Compound	Symmetry	Case	Functional	Remark	Formation energy [eV]
rhombohedral In2GaAlO6	R3, #146	neutral Ga monovacancy (V_Ga), 40-atom supercell, elemental reference states	MACE-MPA-0 (machine-learned potential)	-	8.25
antimonselite (diantimony triselenide)	-	neutral Se monovacancy (V_Se) (2-fold site), 40-atom simulation cell, Sb-rich chemical potentials	PBE+D3	doubtful: it includes the strain energy of another functional's geometry	1.18
orthorhombic VTaO4	Cmmm, #65	neutral Ta monovacancy (v_Ta), 24-atom supercell, elemental reference states	GGA-PBE	-	4.36
monoclinic InGa2Al3P6	Cm, #8	neutral P monovacancy (V_P) (site 1 of 6), 36-atom supercell, elemental reference states	MACE-MPA-0 (machine-learned potential)	-	1.94
Fe4RhCo3	P4/mmm	neutral Co vacancy (site 3 of 3), 32-atom cell, from the pure elements	r2SCAN meta-GGA	doubtful: it includes the strain energy of another functional's geometry	1.84
rhombohedral TaNbC2	R-3m, #166	neutral H at an interstitial site (H_i), 28-atom supercell, elemental reference states	rVV10	doubtful: it includes the strain energy of another functional's geometry	2.03
orthorhombic TiVGe2Si2	F222, #22	neutral Ge monovacancy (v_Ge), 36-atom supercell, elemental reference states	r²SCAN+rVV10+SOC	doubtful: it includes the strain energy of another functional's geometry	1.34
hexagonal zirconium(III) nitride	P63/mmc, #194	neutral N monovacancy (V_N), 36-atom simulation cell, N-rich chemical potentials	MACE-MPA-0 (machine-learned potential)	-	2.99
monoclinic InGa4AlN6	Cm, #8	neutral Ga monovacancy (V_Ga) (site 2 of 4), 36-atom supercell, elemental reference states	DFT-LDA	-	8.07
CuAu-ordered GaAlN2	-	neutral Ga monovacancy (V_Ga), 32-atom supercell, elemental reference states	GGA-PBEsol	-	7.62
orthorhombic HfTi3C2N2	Pmm2, #25	neutral N monovacancy (V_N) (site 1 of 2), 32-atom supercell, elemental reference states	PET-OMAD-S (machine-learned potential)	-	3.57
triclinic Mg2GaAl3O8	P1, #1	neutral Ga-on-Al antisite defect (Ga_Al) (site 2 of 3), 28-atom supercell, elemental reference states	r2SCAN meta-GGA	-	3.48
monoclinic VSnTe4	P2/m, #10	neutral vanadium monovacancy (v_V), 24-atom supercell, elemental reference states	r²SCAN+rVV10	doubtful: it includes the strain energy of another functional's geometry	2.52
C15 yttrium dialuminide	-	neutral Y monovacancy (V_Y), 48-atom simulation cell, Y-rich chemical potentials	r²SCAN+D3(BJ)-ATM	-	2.72
cubic Si4GeC3	P-43m, #215	neutral native Ge interstitial (Ge_i), 32-atom supercell, elemental reference states	PET-OMat-S (machine-learned potential)	-	3.40
antifluorite dimagnesium germanide	Fm-3m, #225	neutral Li at an interstitial site (Li_i), 24-atom simulation cell, Mg-rich chemical potentials	GGA-PBEsol	-	0.02
cubic Sn4As3P	Pm-3m, #221	neutral As-on-Sn antisite defect (As_Sn) (next to 6 As), 32-atom supercell, elemental reference states	vdW-DF-cx	doubtful: it includes the strain energy of another functional's geometry	0.58
rhombohedral Zr3NbC4	R-3m, #166	neutral Zr-on-Nb antisite defect (Zr_Nb), 32-atom supercell, elemental reference states	PET-MAD-S 1.6 (machine-learned potential)	-	-0.69
Al2GaBNP3	Amm2	neutral O interstitial, 32-atom cell, from the pure elements	GGA-PBE	doubtful: it includes the strain energy of another functional's geometry	-1.74
trigonal SnGe3	P3m1, #156	neutral Ge-on-Sn antisite defect (Ge_Sn) (site 2 of 2), 32-atom simulation cell, Sn-rich chemical potentials	GGA-PBEsol	-	-0.13
TiMoS2Te2	P3m1	neutral Ti-on-Mo antisite, 24-atom cell, from the pure elements	DFT-LDA	doubtful: it includes the strain energy of another functional's geometry	-1.17
orthorhombic Ge7Si3	Imm2, #44	neutral Si monovacancy (V_Si) (next to 2 Ge and 2 Si), 30-atom simulation cell, Si-rich chemical potentials	PET-OMat-S (machine-learned potential)	-	2.85
orthorhombic Ga3AlN2As2	Cmm2, #35	neutral Al monovacancy (V_Al), 32-atom supercell, elemental reference states	GGA-PBEsol	-	2.42
tetragonal PtNiAl2	I4/mmm, #139	neutral Pt-on-Ni antisite defect (Pt_Ni), 32-atom supercell, elemental reference states	DFT-LDA	doubtful: it includes the strain energy of another functional's geometry	-0.58
β-molybdenum diboride	R-3m, #166	neutral H at an interstitial site (H_i), 24-atom simulation cell, Mo-rich chemical potentials	GGA-PBEsol	-	0.76
trigonal Nb4CP3	P3m1, #156	neutral C monovacancy (V_C) (site 2 of 2), 48-atom supercell, elemental reference states	r²SCAN+rVV10	doubtful: it includes the strain energy of another functional's geometry	2.13
monoclinic HfZr2TiSi8	Cm, #8	neutral Si monovacancy (V_Si) (site 2 of 6), 24-atom supercell, elemental reference states	PET-OMAD-S (machine-learned potential)	-	1.19
CsCl-type IrGa	Pm-3m, #221	neutral C at an interstitial site (C_i), 32-atom simulation cell, Ir-rich chemical potentials	PET-OMat-S (machine-learned potential)	doubtful	4.34
zinc-blende SiSn	-	neutral Si monovacancy (V_Si), 32-atom simulation cell, Sn-rich chemical potentials	GGA-PBE	doubtful: it includes the strain energy of another functional's geometry	1.77
TaNbWP3	P3m1	neutral P-on-W antisite, 24-atom cell, from the pure elements	GGA-PBEsol	doubtful: it includes the strain energy of another functional's geometry	2.99
trigonal Ge2Si	P3m1, #156	neutral native Si interstitial (Si_i), 36-atom simulation cell, Si-rich chemical potentials	RPBE	doubtful: it includes the strain energy of another functional's geometry	3.75
TiSn2S4Se2	P3m1	neutral Ti interstitial, 36-atom cell, from the pure elements	r²SCAN+D3(BJ)	-	-1.88